Computed values

Task: estimate the HISS result for a Ge vacancy (V_Ge) near the interface of a coherent Si0.5Ge0.5 film on Si(001) (at a depth of 3.5 Å in the Si0.5Ge0.5 from interface 1) (remark: one site in one model; a nearby site is lower; a lower state of another sort isn't counted; the same calculation in HSE06 missed its lab check).
Answer: E(0/-1) − EV, with EV of Si0.5Ge0.5 0.48 eV